Calculated properties

rhombohedral BaNa<sub>4</sub>P<sub>2</sub> (R-3m, no. 166)
functional: DFT-PBEsol
remark: doubtful
static dielectric constant: 22.9

double perovskite La<sub>2</sub>NaO<sub>6</sub>Ta, biaxially strained by -1.6% in the (010) plane
functional: DFT-PBEsol
static dielectric constant: 25.9

Mg2BeS3 (Cc), +4.5% shear strain between [010] and [001]
functional: DFT-PBEsol
static dielectric constant: 7.4

alpha-O<sub>5</sub>V<sub>2</sub>
functional: DFT-PBEsol
remark: doubtful: two programs disagree under PBEsol
static dielectric constant: 17.3
experiment: static permittivity = 14

tetragonal BaHN (I4mm, no. 107)
functional: DFT-r2SCAN
static dielectric constant: 18.0

tetragonal AuCs<sub>2</sub>F<sub>6</sub>Li (I4/mmm, no. 139), +6.75% shear deformation between [110] and [001]
functional: DFT-PBEsol
static dielectric constant: 12.2

rhombohedral BaBi<sub>2</sub>O<sub>6</sub>Zr (R-3, no. 148)
functional: DFT-r2SCAN
static dielectric constant: 56.8

monoclinic Ca<sub>2</sub>La<sub>2</sub>O<sub>2</sub>S<sub>3</sub> (C2/m, no. 12)
functional: DFT-r2SCAN
static dielectric constant: 12.7

monoclinic BrHORb<sub>2</sub> (P2<sub>1</sub>/m, no. 11), uniaxial strain ∥ [001]: +0.5%
functional: DFT-PBEsol
static dielectric constant: 6.7

monoclinic S<sub>3</sub>Sc<sub>2</sub> (C2/m, no. 12), under uniaxial strain of -2.25% in the [010] direction, other dimensions fixed
functional: DFT-r2SCAN
static dielectric constant: 18.0

tetragonal BHg<sub>2</sub>LiSe<sub>4</sub> (I-4, no. 82), biaxially strained by -3% in the (001) plane
functional: DFT-PBEsol
remark: doubtful
static dielectric constant: 15.9

monoclinic O<sub>2</sub>Si (C2, no. 5), under uniaxial strain of +1.5% in the [100] direction, other dimensions fixed
functional: DFT-PBEsol
static dielectric constant: 3.5
experiment: unstrained O2Si (amorphous): static permittivity = 3.78 (298 K)

rhombohedral InO<sub>3</sub>Sb (R3c, no. 161)
functional: DFT-PBEsol
static dielectric constant: 12.5

rhombohedral BiInO<sub>6</sub>SbSc (R3, no. 146), at a pressure of 2 GPa
functional: DFT-r2SCAN
static dielectric constant: 15.9

triclinic ordered Al<sub>1.5</sub>Ga<sub>0.5</sub>STe<sub>2</sub> (P1, no. 1)
functional: DFT-PBEsol
static dielectric constant: 10.7

monoclinic Cl<sub>2</sub>Cs (C2/m, no. 12)
functional: DFT-PBEsol
static dielectric constant: 9.2

rhombohedral Ca<sub>2</sub>O<sub>5</sub>Zn<sub>3</sub> (R3m, no. 160)
functional: DFT-PBEsol
remark: doubtful
static dielectric constant: 10.0

MgSbSe2I (C2/m), +0.8% uniaxial strain along [100]
functional: DFT-r2SCAN
static dielectric constant: 22.4

orthorhombic AgCu<sub>2</sub>PS<sub>4</sub> (Pmn2<sub>1</sub>, no. 31), biaxially strained by -1.6% in the (001) plane
functional: DFT-PBEsol
static dielectric constant: 10.7

orthorhombic F<sub>8</sub>MgSrZn<sub>2</sub> (Cmmm, no. 65), biaxially strained by +1.6% in the (001) plane
functional: DFT-PBEsol
static dielectric constant: 10.3

tetragonal Al<sub>2</sub>SeSn (I-42d, no. 122), biaxially strained by +1% in the (110) plane
functional: DFT-r2SCAN
static dielectric constant: 14.3

CsRbTe (P4/nmm), -1.5% biaxial strain in the (001) plane
functional: PBEsol+D3(BJ)-ATM
static dielectric constant: 5.7

AgAlSnTe3S (P1)
functional: DFT-PBEsol
remark: doubtful
static dielectric constant: 15.0

orthorhombic ordered CaTe<sub>0.2</sub>Se<sub>0.8</sub> (Immm, no. 71), at a pressure of 0.5 GPa
functional: DFT-r2SCAN
static dielectric constant: 11.4

rhombohedral ClPbTeTl (R3m, no. 160)
functional: DFT-PBEsol
remark: doubtful
static dielectric constant: 34.1

orthorhombic ordered FrRb<sub>3</sub>Te<sub>0.5</sub>Se<sub>1.5</sub> (Fmm2, no. 42)
functional: DFT-r2SCAN
static dielectric constant: 6.2

periclase (MgO)
functional: DFT-PBEsol
static dielectric constant: 10.3
experiment: static permittivity = 9.65 (cubic, 298 K)

Rb6OTe2 (Fm-3m)
functional: DFT-PBEsol
static dielectric constant: 10.0

triclinic K<sub>2</sub>OSe<sub>5</sub>Sn<sub>2</sub> (P1, no. 1)
functional: DFT-PBEsol
remark: doubtful: it relaxed to a cell whose proportions differ from the given one's by over 8%
static dielectric constant: 12.9

tetragonal ordered AgGa<sub>0.5</sub>Al<sub>0.5</sub>S<sub>2</sub> (I-4, no. 82)
functional: DFT-PBEsol
static dielectric constant: 9.2

trigonal CdSe<sub>6</sub>Zn<sub>5</sub> (P3m1, no. 156), fixed MgZn<sub>5</sub>Se<sub>6</sub> cell
functional: DFT-r2SCAN
static dielectric constant: 9.2

FrSrF₃ (Pm3̄m)
functional: DFT-r2SCAN
static dielectric constant: 14.7